Computed values

Within r2SCAN, Mg3O6W in R-3 is found to have a pressure coefficient of the band gap dE_g/dP of 13.0 meV/GPa, a theoretical V(dE_g/dV) of -1.90 eV, a theoretical change in the smallest direct energy gap per unit volumetric strain of -2.21 eV and a bulk modulus of 146 GPa.
Within r2SCAN+rVV10, KSe3Sn in P-1 is found to have an electron DOS mass m_de of 0.62 m0, a conduction band effective density of states N_c at 300 K of 1.2e+19 cm⁻³, a gap to the next-higher conduction band of 0.99 eV, a hole effective mass m_h* of 1.3 m0, a hole density-of-states effective mass of 1.6 m0 and a N_v at 300 K of 5.1e+19 cm⁻³.